Ge7Si9 [P1]; r2SCAN+rVV10; flatness of the equilibrium shape 1.04
MgHg4Te5 [I-4m2], (001) slab; r2SCAN+rVV10; semilocal electron affinity 4.89 eV; semilocal ionisation energy 4.99 eV
Lu2CoAl4Ge2 [I4/mmm]; r2SCAN; shear modulus 72 GPa; Young's modulus 176 GPa
rhombohedral C60 polymer (C) [R-3m]; evGW0 from r2SCAN; least direct gap by evGW0 1.93 eV [measured: C (diamond, Fd-3m): smallest direct gap = 7.12 eV (onset of direct absorption, natural diamond, optical absorption)]
C14 YMg2, (11-22) slab; r2SCAN; work function 3.47 eV
Ag16PdTa15O48 [R-3]; r2SCAN; bulk modulus 194 GPa
MnP-type ruthenium monophosphide; r2SCAN; density 8.13 g/cm³; energy above competing phases -25 meV/atom; cohesive energy 5.47 eV/atom; states at Fermi level 0.19 per eV per atom [measured: density = 8.194 g/cm³ (x-ray)]
CaZn2Al2 [I4/mmm]; r2SCAN+rVV10; volume 18.8 Å³ per atom